Sn4Os3O14 [Cmmm], (100) surface by PET-MAD, on structures that it relaxed and DFT didn't (remark: on (100), O next to Sn, H to O) -> dissociation barrier of adsorbed H₂O (MLIP, on MLIP-relaxed structures) 0.54 eV, transition-state energy E_TS for dissociative adsorption of H₂O (ML force field for both relaxation and energies) -0.50 eV, co-adsorption energy of neighbouring H₂O fragments from a machine-learning interatomic potential at its own optimised geometries -0.54 eV
rock-salt HfC [Fm-3m], (100) surface by PET-MAD, on structures that it relaxed and DFT didn't (remark: on (100), O next to Hf, H to C and Hf) -> dissociation barrier of adsorbed H₂O (MLIP, on MLIP-relaxed structures) 0.31 eV, transition-state energy E_TS for dissociative adsorption of H₂O (ML force field for both relaxation and energies) -0.35 eV
O₄SnV (010) [Cmmm] by PET-MAD, on structures that it relaxed and DFT didn't (remark: on (010), O next to V, H to O) -> dissociation barrier of adsorbed H₂O (MLIP, on MLIP-relaxed structures) 0.59 eV, transition-state energy E_TS for dissociative adsorption of H₂O (ML force field for both relaxation and energies) -0.63 eV, co-adsorption energy of neighbouring H₂O fragments from a machine-learning interatomic potential at its own optimised geometries -0.73 eV
AuBGe₂₉Ni₂₆Pt₅Si₂ (011) [Pm] by PET-MAD, on structures that it relaxed and DFT didn't (remark: on the Ge7B side of (011), O next to B, H to Pt) -> dissociation barrier of adsorbed H₂O (MLIP, on MLIP-relaxed structures) 0.34 eV, transition-state energy E_TS for dissociative adsorption of H₂O (ML force field for both relaxation and energies) -0.05 eV